DD-RSH-CAM predicts that a Na atom occupying an Al lattice site (Na_Al) in tetragonal ordered AlSb0.5As0.5 (space group P-4m2, tetragonal) (an ordered alloy) has a distance from the Na atom to its nearest neighbour, As (charge 0) of 2.67 Å, a displacement of the Na atom from the lattice site (charge 0) of 0.72 Å, a distance from the Na atom to its nearest neighbour, As (charge -1) of 2.63 Å, a displacement of the Na atom from the lattice site (charge -1) of 0.50 Å, a distance from the Na atom to its nearest neighbour, As (charge -2) of 2.65 Å and a displacement of the Na atom from the lattice site (charge -2) of 0.38 Å.